{"formula": "As3Se4", "sg": "#12", "xc": "r2SCAN+rVV10", "D_calc [g/cm^3]": 5.54, "E_hull (compound itself excluded from the hull) [meV per atom]": 123, "cohesive energy (E_coh) [eV per atom]": 2.86, "DOS at EF [per eV per atom]": 0.23}
{"formula": "Tm3Lu5O12", "sg": "#148", "xc": "HSE06", "remark": "4f levels left out", "calculated minimum direct band gap [eV]": 5.40, "calculated fundamental gap including spin–orbit effects [eV]": 5.30}
{"formula": "YBi15O24", "sg": "#6", "xc": "Meep, on r2SCAN with the gap of HSE06", "zone efficiency of a planar lens at 633 nm [%]": 54}
{"formula": "Ba2TaNbO6", "sg": "#225", "xc": "r2SCAN", "remark": "the magnetic order is undecided", "maximum magnetic moment on an individual atom [Bohr magnetons]": 0.52, "volume magnetization μ0M [T]": 0.00, "magnitude of the spin polarization at the Fermi level [%]": 0.00, "energy of the lowest non-ferromagnetic order relative to the ferromagnetic state [meV per magnetic atom]": -1}
{"formula": "Sr4TiTa3O12", "sg": "#65", "xc": "r2SCAN", "optical transmission window width above the lowest-energy plasmon [eV]": 2.92, "width of the photon-energy interval showing hyperbolic behaviour [eV]": 0.00, "C* (CIE L*C*h)": 74, "lightness in CIE L*a*b* colour space": 42, "a* (CIE 1976 L*a*b*)": 64, "b* (yellowness/blueness)": 36}
{"formula": "tellurium(IV) oxide (TeO2)", "sg": "#43", "case": "(131) face", "xc": "r2SCAN", "surface energy [J m⁻²]": 0.5}
{"formula": "Ag2Cd2GaAsTe6", "sg": "Cm", "case": "(100) surface", "xc": "r2SCAN", "surface energy [J m⁻²]": 0.2}
{"formula": "silicon(IV) selenide (SiSe2)", "sg": "#82", "xc": "Meep, on r2SCAN with the gap of HSE06", "wire-grid extinction ratio (ER) at λ = 193 nm [dB]": 47.6, "wire grid polarizer transmission (193 nm) [%]": 27}